Within HSE06, CsGdTe4 in P4/nbm is found to have a theoretical max. energy gap near E<sub>F</sub> of 0.574 eV, a theoretical energy separation between the highest filled and lowest empty states of 0.574 eV and a highest spin magnetic moment among all atomic sites of 7.100 μB.